Within LDA, Ba₂ZrTiN₄ (space group P4mm) (remark: doubtful) is found to have an orientationally averaged effective hole mass (harmonic average) of 0.438 m0. K₂NbRuO₆ (space group P4/mmm) was studied in HSE, where its largest single-site spin moment (m_max) equals 1.749 Bohr magnetons.